Within DFT-r2SCAN, CaY2Au2 (space group P4/mbm, no. 127) is found to have a cell volume per atom of 26 Å^3/atom.
Hf2MoCo (space group P4/mmm, no. 123) was studied in DFT-r2SCAN, where its cell volume per atom equals 17 Å^3/atom.
MoNi5 (space group P-62m, no. 189) was studied in DFT-r2SCAN, where its cell volume per atom equals 11 Å^3/atom.
Rh5PdGa4 (space group P4/mmm) was studied in DFT-r2SCAN, where its cell volume per atom equals 14 Å^3/atom.